| Compound | Space group | Case | Method | Result |
|---|---|---|---|---|
| CaFeSi2O6 | C2/c | -2.25% uniaxial strain along [001] | r2SCAN | largest spin moment on one atom 3.678 μB; energy relative to the unstrained cell 3.074 meV/atom; uniaxial stress, positive in tension -3.898 GPa |
| Zr2Au | I4/mmm | - | PBE | density of states within about 0.2 eV of the Fermi level 0.527 states/eV per atom; mean Fermi velocity 4.183 10⁵ m/s |